Simulation summary

formula  space group  system  theory  remark  result  observed
NaBiZr2O6  Imm2  -  HSE06  -  computed minimum direct energy gap 4.479 eV  -
MoCo  Pmma  -  MACE-MPA-0 (machine-learned potential)  without LO-TO splitting  highest Γ-point phonon frequency 208 cm^-1  -
Sc4Mo4Sn3Ge  I4mm  -  PBEsol+DMFT  -  largest screened d-shell local moment in the paramagnetic phase 0.100 Bohr magnetons; instantaneous d-shell moment (maximum over sites) 1.760 Bohr magnetons; quasiparticle mass enhancement 1.055  -
Ga2BSb3  P3m1  -  revTPSS  -  N(E) within ~0.2 eV of E_F 0.046 states/eV per atom  -
Ca3Ag2Ge  P4/mmm  -  rMS-RPBEl  -  cell volume per atom 25.6 Å³ per atom  -
RbNaCdF6  P312  -  HSE06  doubtful: a missing or small moment may come from starting with too little spin, or none  computed VBM–CBM gap 0.00 eV  -
ZnGeP2  P-4m2  +1% biaxial strain in the (001) plane  r²SCAN  -  length of lattice vector a 3.844 Å; cell length c 5.428 Å; volumetric mass density 4.140 g/cm3; mean nearest-neighbor separation 2.347 Å; shortest bond length from P to its first coordination sphere 2.341 Å; maximum first-shell bond length around phosphorus 2.364 Å  unstrained ZnGeP2 (chalcopyrite, I-42d): density = 4.17 g/cm³
MgCdS2  R-3m  -  N12  without LO-TO splitting  highest Γ-point phonon frequency 391 cm^-1  -
La2RuCuZn4  Amm2  -  HSE06  -  computed VBM–CBM gap 0.00 eV  -
Pd7Ni  Fm-3m  -  HISS  without LO-TO splitting  highest Γ-point phonon frequency 243 cm^-1  -
AgCuMgSnTe4  I-4  +1% uniaxial strain along [001]  GW (G0W0 from HSE06)  -  computed minimum direct energy gap 0.877 eV  -
KLaTl2I6  R3  -  PBEsol  -  harmonic mean of the directional hole effective masses 0.919 m0; G_VRH 2.45 GPa; E_VRH 6.85 GPa; C11 17.24 GPa; C12 13.54 GPa  -
W8NbMo  P-1  -4.5% biaxial strain in (001), no Poisson relaxation  PBEsol  without LO-TO splitting  highest Γ-point phonon frequency 311 cm^-1  -
L12 TiPd3  Pm-3m  +3% uniaxial strain along [111], other dimensions held  PBEsol  doubtful: the average over energy may be far from the value at the Fermi level itself, and can even change the other way  N(E) within ~0.2 eV of E_F 0.609 states/eV per atom; mean carrier speed at the Fermi energy 1.992 10⁵ m/s  -
LiLa2AuO2Te2  P-4m2  -  LDA  -  formation energy per atom -2.25 eV per atom  -
wurtzite magnesium selenide  -  under biaxial strain of -1.5% in the (10-10) plane  PBEsol  -  total energy per atom referenced to zero strain 2.239 meV/atom; half-trace of the in-plane stress tensor (compression negative) -0.909 GPa  -